crystal  space group  method  remark  highest optical phonon frequency at Γ [cm-1]
Sn5GeC4  Imm2  PET-MAD-S 1.6 (machine-learned potential)  without LO-TO splitting  613
ordered Ba<sub>0.5</sub>Ca<sub>0.5</sub>H<sub>2</sub>  Pmn2<sub>1</sub>  PBEsol  without LO-TO splitting  1042